First-principles data

Rb4SeTe (space group R-3m); PET-OMat-S (machine-learned potential); average volume per atom: 48.8 Å3/atom
monoclinic PbCdSn₂Te₄ (space group P2/m); r2SCAN meta-GGA; average volume per atom: 31.9 Å3/atom
rhombohedral GaAl₃P₂Bi₂ (space group R3m); HSE03; average volume per atom: 25.9 Å3/atom
KSbF6 (space group R-3); DFT (PBEsol) (remark: doubtful: two programs disagree under PBEsol); average volume per atom: 15.7 Å3/atom